First-principles data

- bismuth-doped 4H-SiC (P6_3mc) containing 3.0×10²¹ cm⁻³ of substitutional Bi_C (6.25% of that sublattice), r2SCAN cell dimensions of the dopant-free crystal, periodic neutral dopants, h site 4-fold coordinated by Si, local point group 3m, spin-orbit effects excluded: r²SCAN (remark: not checked against measurements; another form is close in energy, and other methods may prefer it; the valence band edge is ill-defined) computed mean energy of the second-lowest majority-spin impurity band in the gap (above the valence band edge) 1.14 eV, computed bottom of the second-lowest majority-spin impurity band in the gap (above the valence band edge) 0.31 eV, computed top of the second-lowest majority-spin impurity band in the gap (above the valence band edge) 2.20 eV, filling of the second-lowest majority-spin impurity band in the gap 97 %, share on Bi of the second-lowest majority-spin impurity band in the gap 32 %, fraction of the second-lowest majority-spin in-gap impurity band localized on the neighbors of Bi 24 %
- GaN (P63mc) with Si on 2.78% of the N sites (1.2×10²¹ cm⁻³), periodic array of neutral dopants, at the undoped r2SCAN lattice, no spin-orbit coupling: TASK on r2SCAN geometries (remark: not checked against measurements; the valence band edge is ill-defined) computed mean energy of the second-lowest majority-spin impurity band in the gap (above the valence band edge) 0.76 eV, computed bottom of the second-lowest majority-spin impurity band in the gap (above the valence band edge) 0.64 eV, computed top of the second-lowest majority-spin impurity band in the gap (above the valence band edge) 1.01 eV, filling of the second-lowest majority-spin impurity band in the gap 100 %, share on Si of the second-lowest majority-spin impurity band in the gap 22 %, fraction of the second-lowest majority-spin in-gap impurity band localized on the neighbors of Si 25 %
- SnO2 (P42/mnm) with Mo on 4.17% of the Sn sites (1.1×10²¹ cm⁻³), periodic array of neutral dopants, at the undoped r2SCAN lattice, no spin-orbit coupling: LAK on r2SCAN geometries (remark: not checked against measurements) computed mean energy of the second-lowest majority-spin impurity band in the gap (above the valence band edge) 2.16 eV, computed bottom of the second-lowest majority-spin impurity band in the gap (above the valence band edge) 2.14 eV, computed top of the second-lowest majority-spin impurity band in the gap (above the valence band edge) 2.19 eV, filling of the second-lowest majority-spin impurity band in the gap 100 %, share on Mo of the second-lowest majority-spin impurity band in the gap 72 %, fraction of the second-lowest majority-spin in-gap impurity band localized on the neighbors of Mo 19 %
- indium-doped 4H-SiC (P6_3mc) containing 3.0×10²¹ cm⁻³ of substitutional In_C (6.25% of that sublattice), r2SCAN cell dimensions of the dopant-free crystal, periodic neutral dopants, h site 4-fold coordinated by Si, local point group 3m, spin-orbit effects excluded: LAK on r2SCAN geometries (remark: not checked against measurements; another form is close in energy, and other methods may prefer it) computed mean energy of the second-lowest majority-spin impurity band in the gap (above the valence band edge) 1.80 eV, computed bottom of the second-lowest majority-spin impurity band in the gap (above the valence band edge) 1.39 eV, computed top of the second-lowest majority-spin impurity band in the gap (above the valence band edge) 2.10 eV, filling of the second-lowest majority-spin impurity band in the gap 100 %, share on In of the second-lowest majority-spin impurity band in the gap 32 %, fraction of the second-lowest majority-spin in-gap impurity band localized on the neighbors of In 25 %
- β-Ga$_{2}$O$_{3}$:W (C2/m) with [W] = 1.6×10²¹ cm⁻³ (4.17% of the Ga sites), ordered neutral dopants, site CN = 6 (O neighbors), undoped-host lattice (r2SCAN), site sym. m, w/o SOC: TASK on r2SCAN geometries (remark: not checked against measurements) computed mean energy of the second-lowest majority-spin impurity band in the gap (above the valence band edge) 3.91 eV, computed bottom of the second-lowest majority-spin impurity band in the gap (above the valence band edge) 3.85 eV, computed top of the second-lowest majority-spin impurity band in the gap (above the valence band edge) 3.95 eV, filling of the second-lowest majority-spin impurity band in the gap 100 %, share on W of the second-lowest majority-spin impurity band in the gap 78 %, fraction of the second-lowest majority-spin in-gap impurity band localized on the neighbors of W 14 %
- 3C-SiC (F-43m) with Al on 6.25% of the C sites (3.0×10²¹ cm⁻³), periodic array of neutral dopants, at the undoped r2SCAN lattice, no spin-orbit coupling: TASK on r2SCAN geometries (remark: not checked against measurements; its carriers are neither clearly free nor bound; the valence band edge is ill-defined) computed mean energy of the second-lowest majority-spin impurity band in the gap (above the valence band edge) 1.13 eV, computed bottom of the second-lowest majority-spin impurity band in the gap (above the valence band edge) 0.74 eV, computed top of the second-lowest majority-spin impurity band in the gap (above the valence band edge) 1.50 eV, filling of the second-lowest majority-spin impurity band in the gap 98 %, share on Al of the second-lowest majority-spin impurity band in the gap 20 %, fraction of the second-lowest majority-spin in-gap impurity band localized on the neighbors of Al 29 %
- antimony-doped 4H-SiC (P6_3mc) containing 3.0×10²¹ cm⁻³ of substitutional Sb_C (6.25% of that sublattice), r2SCAN cell dimensions of the dopant-free crystal, periodic neutral dopants, h site 4-fold coordinated by Si, local point group 3m, spin-orbit effects excluded: HSE06 on r2SCAN geometries (remark: not checked against measurements; another form is close in energy, and other methods may prefer it; the valence band edge is ill-defined) computed mean energy of the second-lowest majority-spin impurity band in the gap (above the valence band edge) 1.12 eV, computed bottom of the second-lowest majority-spin impurity band in the gap (above the valence band edge) 0.020 eV, computed top of the second-lowest majority-spin impurity band in the gap (above the valence band edge) 1.92 eV, filling of the second-lowest majority-spin impurity band in the gap 100 %, share on Sb of the second-lowest majority-spin impurity band in the gap 45 %, fraction of the second-lowest majority-spin in-gap impurity band localized on the neighbors of Sb 19 %